Q: What does PET-MAD-S 1.6 (machine-learned potential) give for TiIrP (P-62m)?
A: The formation energy per atom is -1.1 eV per atom.

Task: estimate the HSE06 hybrid DFT result for FePdNi (I4mm, #107).
Answer: formation energy per atom -0.2 eV per atom

Q: What does HSE06 hybrid DFT give for Ti<sub>3</sub>NbV<sub>2</sub>Bi<sub>2</sub> (I4mm, #107)?
A: The formation energy per atom is -0.1 eV per atom.

Q: What does r2SCAN-L give for Pt<sub>2</sub>AgGa (I4/mmm, #139)?
A: The formation energy per atom is -0.3 eV per atom.

Q: What does rMS-RPBEl give for Mg2Y3Li (P4/mmm)?
A: The formation energy per atom is 0.0 eV per atom.

Q: What does r2SCAN meta-GGA give for NbNiRhAl<sub>3</sub> (I4/mmm, #139)?
A: The formation energy per atom is -0.7 eV per atom.

Task: estimate the HSE06 hybrid DFT result for YTlGeI6 (P312).
Answer: formation energy per atom -1.1 eV per atom

Task: estimate the MACE-MPA-0 (machine-learned potential) result for ZrInSeS (R3m, #160).
Answer: formation energy per atom -1.1 eV per atom

Q: What does r2SCAN+SOC give for Zr<sub>3</sub>Hf<sub>2</sub>NbN<sub>6</sub> (P3m1, #156) (remark: doubtful: it includes the strain energy of another functional's geometry)?
A: The formation energy per atom is -1.8 eV per atom.

Q: What does r2SCAN meta-GGA give for Al<sub>2</sub>CO (P-4m2, #115)?
A: The formation energy per atom is -1.5 eV per atom.

Q: What does DFT (PBEsol) give for Ti<sub>4</sub>AlO<sub>2</sub>S (P-6m2, #187)?
A: The formation energy per atom is -1.7 eV per atom.

Q: What does TM give for Ca2HgNAs (P4/mmm)?
A: The formation energy per atom is -0.6 eV per atom.

Task: estimate the PET-OMat-S+D3(BJ) (machine-learned potential) result for Rb2BaThS4 (P2/m).
Answer: formation energy per atom -1.9 eV per atom

Task: estimate the r2SCAN-L result for Ca2SeH2 (I4/mmm).
Answer: formation energy per atom -1.2 eV per atom

Q: What does DFT-LDA give for ordered Hf<sub>0.75</sub>Zr<sub>0.25</sub> (Pm-3m, #221)?
A: The formation energy per atom is 0.1 eV per atom.

Q: What does r2SCAN meta-GGA give for TlIn<sub>3</sub>Br<sub>4</sub> (Cmmm, #65)?
A: The formation energy per atom is -0.9 eV per atom.

Q: What does PET-OMAD-S (machine-learned potential) give for In<sub>5</sub>Al<sub>3</sub>P<sub>5</sub>As<sub>3</sub> (P3m1, #156)?
A: The formation energy per atom is -0.3 eV per atom.

Q: What does DFT (PBEsol) give for LiAlSiO<sub>4</sub> (I-4, #82)?
A: The formation energy per atom is -2.8 eV per atom.
Experimentally, LiAlSiO4 (eucryptite) has a formation enthalpy of -2123.3 kJ/mol (298.15 K).

Q: What does r2SCAN+SOC give for Hf2WN (Immm)?
A: The formation energy per atom is -0.6 eV per atom.

Task: estimate the DFT (PBEsol) result for ordered AlAs<sub>0.5</sub>Sb<sub>0.5</sub> (Pmm2, #25).
Answer: formation energy per atom -0.2 eV per atom

Task: estimate the DFT (PBEsol) result for MoGeSi (P-62m, #189).
Answer: formation energy per atom 0.1 eV per atom

Q: What does r2SCAN+D3(BJ) give for Sn<sub>2</sub>ZrSe<sub>5</sub>Te (Cm, #8)?
A: The formation energy per atom is -0.7 eV per atom.

Task: estimate the PET-MAD-S 1.6 (machine-learned potential) result for Mo2RhIr (Pmmm).
Answer: formation energy per atom -0.2 eV per atom

Task: estimate the PET-OMAD-S+D3(BJ) (machine-learned potential) result for AlGaPSb (Cc, #9).
Answer: formation energy per atom -0.2 eV per atom

Q: What does rSCAN give for Ti<sub>3</sub>NbAl<sub>4</sub> (Pm, #6) (remark: doubtful: it includes the strain energy of another functional's geometry)?
A: The formation energy per atom is -0.4 eV per atom.

Task: estimate the r2SCAN+SOC result for In2Ga2AlAs5 (R3m).
Answer: formation energy per atom -0.4 eV per atom

Q: What does r2SCAN meta-GGA give for MgZn3S2Se2 (P3m1)?
A: The formation energy per atom is -1.1 eV per atom.

Task: estimate the r2SCAN meta-GGA result for MgBeSi<sub>2</sub>As<sub>4</sub> (I-4, #82).
Answer: formation energy per atom -0.3 eV per atom

Task: estimate the r2SCAN meta-GGA result for Al<sub>7</sub>NP<sub>6</sub> (I-4m2, #119).
Answer: formation energy per atom -0.7 eV per atom

Task: estimate the DFT (PBEsol) result for AlGa4N5 (I4/m).
Answer: formation energy per atom -0.4 eV per atom

Task: estimate the HSE06 hybrid DFT result for Hf<sub>2</sub>ZrSnSe<sub>8</sub> (C2/m, #12) (remark: doubtful: it includes the strain energy of another functional's geometry).
Answer: formation energy per atom -1.2 eV per atom

Task: estimate the PET-OMAD-S (machine-learned potential) result for CaYPtGa (Amm2, #38).
Answer: formation energy per atom -0.8 eV per atom